DFT results

Within PET-OMAD-S (machine-learned potential), Al3RhRu4Ti2 (P4mm, #99) ((110) in-plane biaxial strain of -2.25%) is found to have a total energy per atom referenced to zero strain of 17.84 meV/atom and a half-trace of the in-plane stress tensor (compression negative) of -9.909 GPa.
ZnS (P6_3/mmc, #194) was studied in PBE, where its calculated energy band gap equals 1.6 eV. In experiments on ZnS (zincblende, F-43m), the band gap is 3.66 eV (300 K).